First-principles data

formula  case  functional  Zr(central)–O(leaving) bond length [angstrom]  imaginary-mode frequency ν_i (magnitude) [cm^-1]
second transition state in the aqueous cleavage of the Zr-O bond of ZrF3-OSi(OH)3 (a cluster model of a silicate of Zr) by F⁻  3 further explicit waters, etchant at 1 mol/L, a path on which the metal first binds the new group; at this point: 2 H transfers  B3LYP-D4/C-PCM  2.248  695